Calculated properties

Crystal & Space group & Theory & Calculated E$_{g}$ [eV] \\
\hline
cubic HfVCr$_{4}$ & F-43m, no. 216 & DFT-r2SCAN & 0.00 \\
orthorhombic MgAu$_{4}$ & Imma, no. 74 & DFT-r2SCAN & 0.00 \\